Simulation summary

## SmNiZn (space group P-62m)
r²SCAN results
interband ε2 (0.5 eV): 99
interband ε2 (0.75 eV): 59
interband ε2 (1 eV): 40
interband ε2 (1.25 eV): 30
interband ε2 (1.5 eV): 21
interband ε2 (2 eV): 18

## ThSiSe (space group I4/mmm)
r²SCAN results
interband ε2 (3 eV): 15
interband ε2 (5 eV): 11

## FrRu2O8 (space group R-3m)
r²SCAN results
interband ε2 (0.5 eV): 0.15
interband ε2 (0.75 eV): 0.00
interband ε2 (1 eV): 0.00
interband ε2 (1.25 eV): 0.00
interband ε2 (1.5 eV): 0.00
interband ε2 (2 eV): 0.00

## Y2Ga5 (space group C2/m)
r²SCAN results
interband ε2 (0.5 eV): 31
interband ε2 (0.75 eV): 19
interband ε2 (1 eV): 20
interband ε2 (1.25 eV): 26
interband ε2 (1.5 eV): 26
interband ε2 (2 eV): 22

## YFe5 (space group F-43m)
r²SCAN results
interband ε2 (0.5 eV): 31
interband ε2 (0.75 eV): 48
interband ε2 (1 eV): 40
interband ε2 (1.25 eV): 40
interband ε2 (1.5 eV): 39
interband ε2 (2 eV): 27

## CoNi2ZnN (space group P4/mmm)
r²SCAN results
interband ε2 (3 eV): 10
interband ε2 (5 eV): 13

## La2RhCuAs2O2 (space group P-4m2)
r²SCAN results
interband ε2 (0.5 eV): 11
interband ε2 (0.75 eV): 4.7
interband ε2 (1 eV): 6.2
interband ε2 (1.25 eV): 3.8
interband ε2 (1.5 eV): 1.5
interband ε2 (2 eV): 5.1

## UNi2Si2 (space group I4/mmm)
r²SCAN results
interband ε2 (0.5 eV): 25
interband ε2 (0.75 eV): 40
interband ε2 (1 eV): 45
interband ε2 (1.25 eV): 37
interband ε2 (1.5 eV): 22
interband ε2 (2 eV): 15

## ordered Ba0.5Sr0.5AgBi (space group P-3m1)
r²SCAN+rVV10 results
interband ε2 (0.5 eV): 5.1
interband ε2 (0.75 eV): 4.9
interband ε2 (1 eV): 5.7
interband ε2 (1.25 eV): 7.3
interband ε2 (1.5 eV): 7.6
interband ε2 (2 eV): 23

## Au4Sn3 (space group I-43d)
r²SCAN results
interband ε2 (3 eV): 7.9
interband ε2 (5 eV): 3.5

## zinc blende Sn0.5Ge0.5
r²SCAN results
interband ε2 (0.5 eV): 3.5
interband ε2 (0.75 eV): 4.0
interband ε2 (1 eV): 5.3
interband ε2 (1.25 eV): 9.0
interband ε2 (1.5 eV): 21
interband ε2 (2 eV): 16

## TmNiGa4 (space group Cmcm)
r²SCAN results
interband ε2 (3 eV): 18
interband ε2 (5 eV): 7.9

## ordered NbW0.75Mo0.25 (space group Pmmm)
r²SCAN results
interband ε2 (0.5 eV): 47
interband ε2 (0.75 eV): 29
interband ε2 (1 eV): 25
interband ε2 (1.25 eV): 24
interband ε2 (1.5 eV): 26
interband ε2 (2 eV): 18

## La4SbAs2S (space group Imma)
r²SCAN+rVV10 results
interband ε2 (3 eV): 7.7
interband ε2 (5 eV): 7.6

## Zr3Rh2In3 (space group P-62m)
r²SCAN results
interband ε2 (3 eV): 16
interband ε2 (5 eV): 9.5

## MgPt3Ga2 (space group P6/mmm)
r²SCAN results
interband ε2 (3 eV): 9.9
interband ε2 (5 eV): 4.5

## Ta4Nb5Ru (space group P4/mmm)
r²SCAN results
interband ε2 (0.5 eV): 95
interband ε2 (0.75 eV): 39
interband ε2 (1 eV): 29
interband ε2 (1.25 eV): 27
interband ε2 (1.5 eV): 28
interband ε2 (2 eV): 20

## NiPdZn4 (space group C2/m)
r²SCAN results
interband ε2 (3 eV): 15
interband ε2 (5 eV): 7.3

## NaCl-type LaSb
r²SCAN+rVV10 results
interband ε2 (0.5 eV): 6.3
interband ε2 (0.75 eV): 12
interband ε2 (1 eV): 11
interband ε2 (1.25 eV): 12
interband ε2 (1.5 eV): 11
interband ε2 (2 eV): 9.0

## La2Ru3RhSi4 (space group P-4m2)
r²SCAN results
interband ε2 (0.5 eV): 34
interband ε2 (0.75 eV): 29
interband ε2 (1 eV): 21
interband ε2 (1.25 eV): 15
interband ε2 (1.5 eV): 14
interband ε2 (2 eV): 16

## Hf4Zn2CN (space group P-3m1)
r²SCAN results
interband ε2 (3 eV): 12
interband ε2 (5 eV): 5.3

## Y3Rh7P4 (space group C2/m)
r²SCAN results
interband ε2 (0.5 eV): 49
interband ε2 (0.75 eV): 32
interband ε2 (1 eV): 27
interband ε2 (1.25 eV): 28
interband ε2 (1.5 eV): 26
interband ε2 (2 eV): 21

## ZrV2Mn3 (space group P4/mmm)
r²SCAN results
interband ε2 (0.5 eV): 49
interband ε2 (0.75 eV): 26
interband ε2 (1 eV): 27
interband ε2 (1.25 eV): 27
interband ε2 (1.5 eV): 23
interband ε2 (2 eV): 20

## MgPd2P (space group Pnma)
r²SCAN results
interband ε2 (0.5 eV): 56
interband ε2 (0.75 eV): 33
interband ε2 (1 eV): 24
interband ε2 (1.25 eV): 17
interband ε2 (1.5 eV): 17
interband ε2 (2 eV): 16

## BaZrSb2 (space group R-3m)
r²SCAN+rVV10 results
interband ε2 (0.5 eV): 4.4
interband ε2 (0.75 eV): 18
interband ε2 (1 eV): 22
interband ε2 (1.25 eV): 18
interband ε2 (1.5 eV): 15
interband ε2 (2 eV): 8.3

## Mg3In2Ga2 (space group P-1)
r²SCAN results
interband ε2 (3 eV): 7.9
interband ε2 (5 eV): 1.7

## Lu2CoB6 (space group Pbam)
r²SCAN results
interband ε2 (0.5 eV): 37
interband ε2 (0.75 eV): 26
interband ε2 (1 eV): 18
interband ε2 (1.25 eV): 20
interband ε2 (1.5 eV): 16
interband ε2 (2 eV): 16

## Mg8Pd2Zn (space group Cm)
r²SCAN results
interband ε2 (3 eV): 6.2
interband ε2 (5 eV): 2.2

## Sr2AlO4 (space group I4/mmm)
r²SCAN results
interband ε2 (3 eV): 0.29
interband ε2 (5 eV): 0.01

## Y12Rh6In (space group Im-3)
r²SCAN results
interband ε2 (0.5 eV): 64
interband ε2 (0.75 eV): 34
interband ε2 (1 eV): 30
interband ε2 (1.25 eV): 30
interband ε2 (1.5 eV): 27
interband ε2 (2 eV): 20

## Hf6IrAl2 (space group P-62m)
r²SCAN results
interband ε2 (0.5 eV): 55
interband ε2 (0.75 eV): 33
interband ε2 (1 eV): 22
interband ε2 (1.25 eV): 22
interband ε2 (1.5 eV): 20
interband ε2 (2 eV): 17

## TiGe (space group Cmcm)
r²SCAN results
interband ε2 (0.5 eV): 55
interband ε2 (0.75 eV): 43
interband ε2 (1 eV): 33
interband ε2 (1.25 eV): 26
interband ε2 (1.5 eV): 24
interband ε2 (2 eV): 18